DFT results

Mg4PtPdGe2 (P-6m2) / DFT-r2SCAN / lattice constant a 4.384 Å / lattice constant c 8.511 Å / density 6.377 g/cm³ / mean distance to the nearest neighbour 2.681 Å / shortest distance between two atoms 2.531 Å
MoPAs (Cmc2_1), (010) slab, 22.9 Å thin film / MACE-MPA-0 (machine-learned potential) / surface energy 0.79 J/m2
K2BaBiH (P2/m), lanthanum substituting for barium, 1-in-6 replacement / PET-OMat-S+D3(BJ) (machine-learned potential) / substitution energy 0.76 eV
CuSbTe (Pnma), (100) slab, 12.8 Å thin film / HSEsol / computed smallest direct gap 0.726 eV
Pd4Au3Sn (I4/mmm), (100) slab, 8.4 Å thin film / PET-OMAD-S (machine-learned potential) / surface energy 1.36 J/m2
Na2Li2NpO5 (Cm), (010) surface, 4.5 Å film / DFT-HSE06 / computed band gap 3.77 eV
scandium oxybromide (ScOBr), neutral scandium-on-bromine antisite defect in a sheet, 24 atoms/cell / TASK / net spin moment of the cell 2 μB / largest spin moment on one atom 0.955 μB
Ga4AlP3Sb2 (Cm), (010) slab, 4.0 Å thin film / DFT-HSE06 / surface energy 0.52 J/m2
Ni2Cu2Al2In (Amm2) / DFT-HSE06 / density of states within about 0.4 eV of the Fermi level 0.255 states/eV per atom
MgCu4Bi (F-43m) / HISS / density of states within about 0.4 eV of the Fermi level 0.261 states/eV per atom / shear modulus (Hill average) 32.42 GPa / Young's modulus (Hill average) 86.49 GPa / elastic constant C11 118.5 GPa / elastic constant C12 70.91 GPa / elastic constant C44 39.87 GPa
U2Ni3Al (P6_3/mmc), (10-10) slab, 8.9 Å thin film / DFT-PBEsol / net moment 0.28 μB/atom
CdCo2F6 (P-31m), (10-10) slab, 17.9 Å thin film / HSEsol (remark: doubtful: the cells may be in different spin or electronic states, so their differences needn't come from the stated change) / computed band gap 3.60 eV
Cd2SnSiO6 (R3), neutral cadmium-on-tin antisite defect, 40 atoms/cell / PBE0 (remark: doubtful) / computed widest gap near the Fermi level 1.840 eV
Li9SbAs2 (Immm) / GW (G0W0 from HSE06) / computed band gap 1.66 eV
Al4PAsSb2 (Pmm2), nitrogen substituting for phosphorus, 1-in-4 replacement / DFT-PBEsol / computed gap between filled and empty levels 0.000 eV
CsNaHgTe2 (I-4m2), neutral Te-on-Hg antisite, 45-atom cell, from the pure elements / MS1 (remark: doubtful: it includes the strain energy of another functional's geometry) / defect formation energy 1.06 eV
PtGaGe (F-43m) / r2SCAN+SOC / density of states within about 0.4 eV of the Fermi level 0.293 states/eV per atom
Mn2AuN (R-3m), (11-20) slab, 4.3 Å thin film / DFT-r2SCAN / net moment 1.77 μB/atom
Heusler TaCo2Al, zinc substituting for cobalt, 1-in-16 replacement / r2SCAN+rVV10 / net spin moment of the cell 15.01 μB / largest spin moment on one atom 1.238 μB
MgCd5S4Te2 (P3m1) / TPSSh / computed widest gap near the Fermi level 0.732 eV / computed gap between filled and empty levels 0.732 eV
Ta8V (I4/mmm), (110) slab, 13.8 Å thin film / HISS / density of states within about 0.2 eV of the Fermi level 1.068 states/eV per atom
Hf2Ta3Nb2C7 (I4mm) / MACE-MPA-0 (machine-learned potential) / bulk modulus 332 GPa
YFe2GeP (I4mm), arsenic substituting for phosphorus, 1-in-5 replacement / MN15-L / density of states within about 0.4 eV of the Fermi level 0.601 states/eV per atom
Rb2YScS4 (P-3m1), (11-20) slab, 9.8 Å thin film / r2SCAN+D3(BJ)-ATM / ionization energy 4.41 eV